{"formula": "Sc4Zr7Pb2B20", "sg": "No. 187", "xc": "DFT-PBEsol", "density [g/cm³]": 6.42, "energy above competing phases [meV/atom]": 27, "states at Fermi level [per eV per atom]": 0.22}